Simulation summary

Compound, Case, Method, Remark, Fermi level above the valence band edge [eV], Rise of the absorption edge [eV], Optical effective mass of the electrons [m_e], Unscreened plasma energy [eV]
"Br-doped In2O3 (Ia-3, 9.5×10²⁰ cm⁻³, 2.08% of O sites substituted)", "regularly spaced neutral dopants, constrained to the pristine r2SCAN cell, no SO coupling", TASK on r2SCAN geometries, the same calculation in HSE06 missed its lab check, 3.748, 1.094, 0.398, 1.82